Computed values

* the reaction CH3CO* → CH2CO* + H* on Si-terminated CoSi2(111): optB88-vdW//rev-vdW-DF2 (remark: not checked against measurements) reaction energy (each species adsorbed separately) 0.22 eV
* conversion of surface-bound cyclo[C(CH$_{2}$)CCCCHCH] to cyclo[C(CH)CCCCHCH] by O adatoms, with OH* as co-product, on Ru(10$\bar{1}$5): rev-vdW-DF2 (remark: not checked against measurements) reaction energy (each species adsorbed separately) 0.47 eV
* Si(100)-(2×1), with one H on each dimer atom, etch step (*Si)2(*SiH)SiF + HF(g) + HF(g) → (*Si)2SiF2 + *SiH2 + HF(g) (HF breaking the Si-Si dimer bond, with a second HF as the proton's relay), 1.18 nm² cell: HSE06-D3(BJ)//r2SCAN+rVV10 (remark: not checked against measurements; other bonds change too; the product probably lies well above its usual form) reaction energy (from the separated reactants to the separated products) 0.54 eV
* the reaction CCCH2CH(O)CC* → CCCH2CHO* + C2* on W(110): rev-vdW-DF2 (remark: not checked against measurements) reaction energy (each species adsorbed separately) -0.25 eV
* amorphous HfO$_{2}$ surface with an OH density of 6.7 nm⁻², reaction Hf(NMe2)4 → HfC8H24N4(H)* (in which the surface's O-H bond parts, with what it took from the surface in brackets; Hf(NMe2)4 = tetrakis(dimethylamido)hafnium) at a full inhibitor layer of 1,2,4-triazole (bound by triazole + OH* → C2H2N3* + H2O; 4.2 per nm²), less one molecule per cell,, 1.19 nm² surface unit cell: optB88-vdW//r2SCAN+rVV10 (remark: not checked against measurements; one patch of a glass that a learned potential made; other bonds change too) reaction energy (from the separated reactants to the adsorbed products) -2.25 eV
* amorphous SiO$_{2}$ surface with an OH density of 4.1 nm⁻², reaction OH* + PhSH → SPh* + H2O (PhSH = benzenethiol), 1.45 nm² surface unit cell: HSE06-D3(BJ)//r2SCAN+rVV10 (remark: not checked against measurements; one patch of a glass that a learned potential made; the slab has a lower form) reaction energy (from the separated reactants to the adsorbed products) -0.16 eV, reaction energy (from the separated reactants to the separated products) 0.05 eV, desorption energy of the gaseous product 0.21 eV
* amorphous TiO$_{2}$ surface with an OH density of 4.1 nm⁻², reaction C4H12NSi* + H2 → C4H13NSi + H* at a full inhibitor layer of bis(dimethylamino)dimethylsilane (bound by SiMe2(NMe2)2 + H* → SiC4H12N* + C2H7N; 2.0 per nm²), 1.46 nm² surface unit cell: rev-vdW-DF2//r2SCAN+rVV10 (remark: r2SCAN+rVV10 missed its lab check on layers' densities and losses; one patch of a glass that a learned potential made) reaction energy (from the separated reactants to the adsorbed products) 0.87 eV, reaction energy (from the separated reactants to the separated products) 1.92 eV, desorption energy of the gaseous product 1.05 eV
* reaction MoF* + H* → Mo* + HF* on Mo/Si-terminated tetragonal MoSi2(110): rev-vdW-DF2 (remark: this method puts whole depositions too far uphill) reaction energy (each species adsorbed separately) 1.73 eV
* dissociation of adsorbed CH$_{3}$C(C)(CH$_{3}$)NH$_{2}$ into adsorbed CH$_{3}$C(C)(CH$_{2}$)NH$_{2}$ and H on Co(0001): optB88-vdW//rev-vdW-DF2 (remark: not checked against measurements) reaction energy (each species adsorbed separately) 0.44 eV
* SiIN(C(CH$_{3}$)(NCH$_{3}$))(CH$_{3}$)* → Me-amd* + SiI* on the Si-terminated NiSi$_{2}$(111) surface, Me-amd: N,N'-dimethylacetamidinate: RPBE//rev-vdW-DF2 (remark: not checked against measurements) reaction energy (each species adsorbed separately) -0.15 eV
* reaction Ni(cyclo[CCHCHCHCH])(Cp)* → Ni(Cp)* + cyclo[CCHCHCHCH]* on Ni/Si-terminated NiSi(111): rev-vdW-DF2 (remark: this method puts whole depositions too far uphill) reaction energy (each species adsorbed separately) -0.51 eV
* Ir(111) with 1.0 O/nm² on the terrace, etch step *IrO + *O → IrO2(g) (the Ir is an adatom, and takes O from the terrace), surface unit cell of 1.02 nm²: rev-vdW-DF2//r2SCAN+rVV10 (remark: not checked against measurements; the open-shell product is less sure) reaction energy (to the separated products) 4.18 eV, desorption energy of the gaseous product 3.68 eV